First-principles data

Ba4O10Zr3 (I4/mmm) was studied in Boltzmann equation in r2SCAN, where its fraction of the phonon thermal conductivity carried by interband tunneling at 300 K (r2SCAN BTE) equals 18.35 %, its max-to-min anisotropy ratio of the phonon thermal conductivity at 300 K from r²SCAN BTE calculations equals 1.70, its lattice contribution to the thermal conductivity along the least conducting axis at 300 K, calculated by solving the BTE with the r²SCAN functional equals 2.08 W/mK, its mean relative phonon linewidth at 300 K (BTE, r2SCAN) equals 4.94 % and its lattice thermal conductivity (κxx + κyy + κzz)/3 at 300 K in r2SCAN equals 3.05 W/mK.

Within Boltzmann equation in r2SCAN+rVV10, MgCdZn2Te4 (I-42m) is found to have a fraction of the phonon thermal conductivity carried by interband tunneling at 300 K (r2SCAN BTE) of 1.43 %, a max-to-min anisotropy ratio of the phonon thermal conductivity at 300 K from r²SCAN BTE calculations of 1.13, a lattice contribution to the thermal conductivity along the least conducting axis at 300 K, calculated by solving the BTE with the r²SCAN functional of 5.77 W/mK, a mean relative phonon linewidth at 300 K (BTE, r2SCAN) of 1.15 % and an average lattice thermal conductivity at 300 K from the Boltzmann transport equation with r2SCAN of 6.25 W/mK.